r2SCAN+rVV10 run on InSnCrF6 [P3] (remark: doubtful) finished: magnetization M = 0.3 μ_B/atom
GW (G0W0 from r2SCAN) run on Mg3CrN4 [Pmn21] finished: computed largest energy gap near the Fermi level = 3.497 eV, computed energy separation between the highest filled and lowest empty states = 3.497 eV
r2SCAN run on Pt4Si [P4/nmm], (100) surface, 3.9 Å film finished: γ_surf = 1.8 J/m^2
r2SCAN run on La2Cu2P3 [P-1], neutral lanthanum vacancy defect (Vac(La)) (10-fold site), cell size N_atoms = 28 finished: average outward breathing displacement of the defect's nearest neighbours = 0.019 Å, maximum host-atom displacement = 0.214 Å
r2SCAN run on Sc2AsSb [P4/mmm], (110) surface, 14.0 Å film (remark: doubtful) finished: workfunction = 4.4 eV
r2SCAN run on C40 TaSi2, antimony substitutional on tantalum (Sb(Ta)), 11.1% Sb doping finished: DOS near EF (about ±0.4 eV) = 0.291 states/eV per atom
LDA run on Ba2CoN2 [I4/mmm] finished: DOS near EF (about ±0.2 eV) = 0.640 states/eV per atom, spin polarization ratio near the Fermi energy = 82.49 %, largest atomic spin magnetic moment = 0.693 Bohr magnetons, MAE per atom (> 0 for easy axis) = 0.013 meV per atom, MAE per unit volume (positive for easy-axis anisotropy) = 0.103 MJ/m³, orbital magnetic moment of the most magnetic element = -0.005 Bohr magnetons
PBEsol run on ScCuIn [P-62m] finished: lowest q = 0 optical phonon frequency ν_opt (minus sign if imaginary) = 90.40 cm^-1
LDA run on In2Ga3P4As(010) surface [Cm], 6.0-Å-thick slab finished: computed energy gap = 0.4 eV
HSEsol run on PbCd3Se2Te2(010) surface [Amm2], 15.1-Å-thick slab finished: electron affinity (EA) = 3.6 eV
r2SCAN+D4 run on InGa3N3As(010) surface [Cm], 7.0-Å-thick slab finished: ionisation energy = 5.3 eV
r2SCAN run on NbMn8Ru3 [P3m1] finished: a-axis lattice constant = 4.642 Å, c lattice constant = 7.591 Å
HSEsol run on SrIn2SnO6, (11-20) film, about 11 Å thick (on the ordered crystal's own axes), with Se for the outermost O finished: computed lowest direct bandgap = 2.540 eV
HSEsol run on ZrPd6Zn [P4/mmm], neutral antisite zinc on the palladium sublattice (Zn(Pd)) (site 2 of 2), cell size N_atoms = 32 finished: DOS near EF (about ±0.4 eV) = 0.269 states/eV per atom
HSE06 run on NiAlNO [P4/nmm], (100) surface, 7.1 Å film finished: workfunction = 4.3 eV
PET-OMat-S (machine-learned potential) run on CrAu8 [I4/mmm], palladium substitutional on gold (Pd(Au)) (next to 10 Au and 2 Cr), 1 out of 24 finished: substitution energy = -0.3 eV
PBEsol run on Ag6Al(001) surface [C2/m], 6.3-Å-thick slab finished: workfunction = 4.3 eV
SOGGA run on TaWSi4 [P4/mmm], (101) surface, 12.0 Å film finished: workfunction = 5.0 eV
HSE06 run on MoPt4(100) surface [I4/m], 12.4-Å-thick slab finished: computed energy gap = 0.0 eV
r2SCAN run on BaZn2AlGe [C2] finished: V/N = 22 Å^3/atom
r2SCAN+D3(BJ) run on orthorhombic CuGeO3 [Pmma], tellurium substitutional on copper (Te(Cu)), 1 out of 8 (remark: not the ground state) finished: substitution energy = 2.3 eV
PET-OMat-S (machine-learned potential) run on Ag2CdSiS4 [Pmn21], Sb substituting for Cd, 1 in 4 finished: substitution energy = 1.9 eV
r2SCAN run on MgCd5STe5 [P3m1], selenium substitutional on sulfur (Se(S)), 1 out of 4 finished: a-axis lattice constant = 4.546 Å, c lattice constant = 22.33 Å, doped-site bond distance d_avg, averaged over the 4 nearest neighbours = 2.724 Å, per-atom volume change ΔV/V0 = 0.487 %
MACE-MPA-0 (machine-learned potential) run on CsO3 [P21/c] finished: E_f = -0.8 eV atom⁻¹